First-principles data

compound & system & method & remark & result \\
\hline
α-cristobalite SiO2(101) with 4.9 single silanols per nm² & etch step (*NH)(*O)2SiF + HF(g) + H2O(g) → (*NH)(*O)SiF2 + *OH + H2O(g) (HF breaking the Si-O back bond, with H2O as the proton's relay; NH in place of one of the site's O neighbours), 1.63 nm² cell & HSE06-D3(BJ)//r2SCAN+rVV10 with a CCSD(T) cluster correction & not checked against measurements; a better way to the gas may need less & desorption energy E_des of the volatile product 0.69 eV \\
H-covered Si(001)-2×1 & reaction H* + H* → H2(g) (recombinative desorption; both atoms leave one Si atom) with both atoms from the first of two neighbouring top atoms that aren't dimerised (SiH-H and GeH-H), 2.36 nm² cell & ωB97M-V//r2SCAN+rVV10 & not checked against measurements; includes a rearrangement after desorption & energy of desorption of the gaseous product -0.20 eV \\